Simulation summary

Within ωB97X-D3(BJ), the gas-phase protolysis W(CH3O)2Br3 + CH3OH → W(CH3O)3Br2 + HBr is found to have an interatomic distance R(W-O) of the newly created bond in the first product of 1.83 Å, a Mayer bond order of the first product's new tungsten–oxygen bond of 1.22, a q_W (Hirshfeld, product 1) of 0.67 e, a H–Br internuclear separation for the new bond in the second-listed product of 1.42 Å and a Mayer bond order of the new H-Br bond in the second product of 0.99.

Within ωB97X-D3(BJ), the reaction of WBr5 with H2O2 to form W(OOH)Br4 and HBr in the gas phase is found to have an interatomic distance R(W-O) of the newly created bond in the first product of 1.90 Å, a Mayer bond order of the first product's new tungsten–oxygen bond of 1.39, a q_W (Hirshfeld, product 1) of 0.45 e, a H–Br internuclear separation for the new bond in the second-listed product of 1.42 Å and a Mayer bond order of the new H-Br bond in the second product of 0.99.